Calculated properties

crystal, system, theory, remark, internuclear distance of the nickel-hydrogen bond [Å], minimum bond distance r_min(Ni–Si) [Å], maximum bond distance r_max(Ni–Si) [Å], length of the Ni-Si bond to the adsorbed species [Å]
clean NiSi(010) slab (Miller indices referred to the Pnma cell with b shortest), "surface Ni atom (bonded to H and 5 Si, and to Si of the adsorbate; 0.2 Å above the adsorbate-free surface's top heavy atom) beside intact adsorbed trisilylamine, coverage 0.89 × 10¹⁴ cm⁻²", r2SCAN+rVV10, "the thin slab distorts; the surface is metastable, as it has a lower form; partly dissociated, with a bond stretched by over 18%; at best metastable, as a reacted form is lower", 1.59, 2.31, 2.73, 2.31